First-principles data

nickel monoaluminide (space group No. 221), N atoms dispersed at random in the lattice interstices, defect-to-lattice-site ratio 11.8:100 | DFT (PBEsol) | smallest nearest-neighbour separation between nitrogen atoms: 2.68 Å | smallest separation between any nitrogen atom and its nearest aluminum neighbour: 1.83 Å | smallest separation between any nitrogen atom and its nearest nickel neighbour: 1.85 Å | smallest nearest-neighbour separation between aluminum atoms: 2.62 Å | smallest separation between any aluminum atom and its nearest nickel neighbour: 2.26 Å | smallest nearest-neighbour separation between nickel atoms: 2.30 Å
amorphous Ta30Ti45N25, melt-quenched | DFT (PBEsol) (remark: one sample is partly crystalline; a learned potential made the glass) | minimum N–N pair distance r_min: 2.50 Å | min. N-to-Ta NN distance: 2.00 Å | min. N-to-Ti NN distance: 1.93 Å | minimum Ta–Ta pair distance r_min: 2.48 Å | min. Ta-to-Ti NN distance: 2.49 Å | minimum Ti–Ti pair distance r_min: 2.22 Å
iridium (space group No. 225), N atoms dispersed at random in the lattice interstices, defect-to-lattice-site ratio 12.0:100 | DFT (PBEsol) | smallest nearest-neighbour separation between nitrogen atoms: 2.60 Å | smallest separation between any nitrogen atom and its nearest iridium neighbour: 1.86 Å | smallest nearest-neighbour separation between iridium atoms: 2.50 Å
rhodium (space group No. 225), N atoms dispersed at random in the lattice interstices, defect-to-lattice-site ratio 5.8:100 | DFT (PBEsol) | smallest nearest-neighbour separation between nitrogen atoms: 2.83 Å | smallest separation between any nitrogen atom and its nearest rhodium neighbour: 1.93 Å | smallest nearest-neighbour separation between rhodium atoms: 2.57 Å
tungsten (space group No. 229), N atoms dispersed at random in the lattice interstices, defect-to-lattice-site ratio 3.0:100 | DFT (PBEsol) | smallest nearest-neighbour separation between nitrogen atoms: 2.76 Å | smallest separation between any nitrogen atom and its nearest tungsten neighbour: 1.85 Å | smallest nearest-neighbour separation between tungsten atoms: 2.49 Å
Ta (space group Im-3m), randomly placed interstitial N atoms, 3.0 per 100 lattice sites | DFT (PBEsol) | smallest nearest-neighbour separation between nitrogen atoms: 3.81 Å | smallest separation between any nitrogen atom and its nearest tantalum neighbour: 2.01 Å | smallest nearest-neighbour separation between tantalum atoms: 2.64 Å